TiTaRu$_2$ [P4/mmm] (under biaxial strain of +0.5% in the (001) plane) was studied in PET-MAD-S 1.6 (machine-learned potential), where its elastic strain energy equals 0.575 meV atom⁻¹ and its average of the two in-plane principal stresses (tension taken as positive) equals 1.218 GPa.

A sheet of ZrSnTe$_4$ was studied in MACE-MPA-0 (machine-learned potential), where its E$_f$ equals -0.51 eV per atom.

Within DFT (PBE), Zr2Ga3Al3 [I-4m2] (-1.6% biaxial strain in the (001) plane) is found to have a theoretical band-gap energy of 0.00 eV.

In$_2$GaAs$_3$ [Imm2] was studied in WC, where its cell volume per atom equals 26.3 A^3/atom.